Simulation summary

Task: estimate the MACE-MPA-0+D3(BJ) (machine-learned potential) result for Cd₂Ga₂O₅ (space group R3m) (remark: without LO-TO splitting).
Answer: highest zone-center phonon frequency 564 cm-1

Q: What does DFT-HSE06 give for MgSnO₃ (space group P2₁/m) (ε_[010] = -1.6%, uniaxial) (remark: without LO-TO splitting)?
A: The highest zone-center phonon frequency is 734 cm-1.

Q: What does DFT-r2SCAN give for AuGaSTe (space group I2₁2₁2₁) (cell parameters taken from AgGaSTe) (remark: without LO-TO splitting)?
A: The highest zone-center phonon frequency is 315 cm-1.

Task: estimate the DFT-r2SCAN result for La₂PdZnAs₂O₂ (space group P4̄m2) (+2.4% (110) biaxial strain) (remark: without LO-TO splitting).
Answer: highest zone-center phonon frequency 439 cm-1

Q: What does DFT-PBEsol give for TaWSi₂C₄ (space group P3m1) (remark: without LO-TO splitting)?
A: The highest zone-center phonon frequency is 814 cm-1.

Task: estimate the DFT-r2SCAN result for ZrSiC₂ (space group P3m1) (remark: without LO-TO splitting).
Answer: highest zone-center phonon frequency 784 cm-1

Task: estimate the PET-OMat-S (machine-learned potential) result for SrCa2LaIr (space group P4/mmm) (remark: without LO-TO splitting).
Answer: highest zone-center phonon frequency 197 cm-1

Task: estimate the DFT-PBEsol result for CaFeCoP2 (space group I-4m2) (on the lattice of BaFeCoP2) (remark: without LO-TO splitting).
Answer: highest zone-center phonon frequency 387 cm-1